According to RPBE on r2SCAN+rVV10 geometries, a shorted capacitor of polar (Pca21) Hf0.5Zr0.5O2 (001) between N-ended TiN(111) electrodes (8 cation planes thick, ordered alloy, rock-salt TiN strained to fit the film, abrupt single-domain model, polarization counted from cubic fluorite, with 1/2 H added for each outermost cation at its top interface, polarized toward the top interface) (remark: not checked against measurements; an electrode reconstructed; an electrode reconstructed in the reference capacitor; includes any change in the interface's reconstruction) has an energy change from the stoichiometric interface (relative to H2 at 0 K, uncorrected) of -0.33 eV per H added.